Calculations on HgGa4Sb4Te (space group R3m) with r2SCAN yield a max. principal κ_L (300 K, BTE, r2SCAN) of 4.56 W/m·K.

With r²SCAN+DMFT at 600 K with a fixed double counting, paramagnetic, with an assumed rate for phonons, we obtain for intermetallic Co3Ni (space group P6_3/mmc) a DMFT resistivity at 600 K of 39 micro-ohm cm.

Calculations on the titanium gallium carbide Ti6Ga2C (space group P4/mmm) with r²SCAN, for the best-conducting or the mean polarisation (remark: above a zero of ε1 at 0.49 eV that is too damped to count) yield a lowest plasmon resonance energy (max-conductivity or avg. polarization) of 16.58 eV.

Calculations on the hafnium niobium carbide HfNbC2 (space group R-3m) with r2SCAN yield a phonon-limited resistivity at 300 K along the most conductive direction (r2SCAN) of 19.46 micro-ohm cm, a maximum-to-minimum directional resistivity ratio from the r²SCAN functional of 1.14, a ρ_ph(77 K) from Ziman's formula with r2SCAN of 2.16 micro-ohm cm, a temperature coefficient of resistivity (TCR) due to electron-phonon scattering at 300 K, calculated with r2SCAN of 0.445 % per K, a Drude momentum relaxation time at T = 300 K calculated with r²SCAN of 6.7 fs and a r2SCAN plasma frequency of 5.86 eV.